Calculated properties

r2SCAN run on La2SnSi (Amm2) finished: nearest neighbours (Si–Si) = 2.52 Å, nearest neighbours (Sn–Sn) = 2.87 Å, nearest neighbours (La–Si) = 3.15 Å, nearest neighbours (La–Sn) = 3.23 Å
r2SCAN run on KTl2AgF8 (Pmmm) finished: nearest neighbours (Tl–F) = 2.29 Å, nearest neighbours (Ag–F) = 2.54 Å, nearest neighbours (K–F) = 2.59 Å
r2SCAN+rVV10 run on C14H12BrClN2O4 (P21) finished: nearest neighbours (C–Br) = 1.90 Å
r2SCAN run on PdCu3Au3 (R-3) finished: nearest neighbours (Cu–Au) = 2.61 Å, nearest neighbours (Pd–Cu) = 2.62 Å
r2SCAN run on La2Pt4SnSi3 (P-4m2) finished: nearest neighbours (Pt–Si) = 2.42 Å, nearest neighbours (Pt–Sn) = 2.61 Å, nearest neighbours (La–Pt) = 3.30 Å
r2SCAN run on La3Au4Al2 (C2/m) finished: nearest neighbours (Au–Al) = 2.60 Å, nearest neighbours (La–Au) = 3.13 Å
r2SCAN run on Ac3Si2O7Cl3 (P21) finished: nearest neighbours (Si–O) = 1.60 Å, nearest neighbours (Ac–O) = 2.42 Å, nearest neighbours (Ac–Cl) = 3.01 Å
r2SCAN+rVV10 run on CsLi2P (R-3m) finished: nearest neighbours (Li–P) = 2.52 Å, nearest neighbours (Cs–Li) = 3.30 Å
r2SCAN run on MgCo6Ge6 (Immm) finished: nearest neighbours (Co–Ge) = 2.38 Å, nearest neighbours (Ge–Ge) = 2.47 Å, nearest neighbours (Mg–Ge) = 2.57 Å
r2SCAN+U run on KMnCl3·2H2O (P-1) finished: nearest neighbours (O–H) = 0.98 Å, nearest neighbours (H–Cl) = 2.17 Å, nearest neighbours (Mn–O) = 2.19 Å, nearest neighbours (K–O) = 3.04 Å
r2SCAN+rVV10 run on RaTe2 (I4/mcm) finished: nearest neighbours (Te–Te) = 2.79 Å, nearest neighbours (Ra–Te) = 3.67 Å
r2SCAN run on Rh5Te8 (P-3m1) finished: nearest neighbours (Rh–Te) = 2.65 Å
r2SCAN run on Mg4NiPt2 (R-3m) finished: nearest neighbours (Mg–Pt) = 2.62 Å, nearest neighbours (Mg–Ni) = 2.69 Å
r2SCAN+U run on RbYbCoO3 (Cmcm) finished: nearest neighbours (Co–O) = 1.92 Å, nearest neighbours (Yb–O) = 2.25 Å, nearest neighbours (Rb–O) = 2.97 Å
r2SCAN+rVV10 run on LiRaLaS3 (Pnma) finished: nearest neighbours (Li–S) = 2.40 Å, nearest neighbours (La–S) = 2.87 Å, nearest neighbours (Ra–S) = 3.28 Å
r2SCAN run on Mn5Rh6Al (Immm) finished: nearest neighbours (Rh–Al) = 2.59 Å, nearest neighbours (Mn–Rh) = 2.61 Å